First-principles data

[HSE06 hybrid DFT] silicon dichloride (SiCl2) [No. 62]: calculated bandgap energy = 2.93 eV